First-principles data

When Na3MnPO [P4/nmm] is calculated with r²SCAN, the largest atomic moment is 3.80 μB, the magnetisation is 0.00 T and the lead of parallel spins over the best other order is -542 meV per magnetic atom.